compound, symmetry, functional, shear modulus [GPa], Young's modulus [GPa]
FeZnP2, P63/mmc, r2SCAN, 42, 109